DFT results

crystal  symmetry  case  theory  remark  result
InAlS3  C2/m  neutral Al interstitial, 30-atom cell, from the pure elements  DFT (LDA)  doubtful: it includes the strain energy of another functional's geometry  formation energy -1.26 eV
NaAg2Cl3  I4/mmm, no. 139  -  DFT-r2SCAN  -  volume 21.5 Å3/atom
Y3FeAl3Sn2  P-62m, no. 189  (10-10) slab, 6.2 Å film  mBEEF  -  work function φ 3.86 eV
ZrMoO4  I41/amd  V substituting for Zr, 1 in 4  DFT-HSE06  doubtful: the run may have ended in a false, metastable or unconverged electronic or spin state  computed largest E_g near the Fermi energy 1.776 eV; computed E_LUMO − E_HOMO 0.000 eV; largest local spin magnetic moment μ_spin 1.768 Bohr magnetons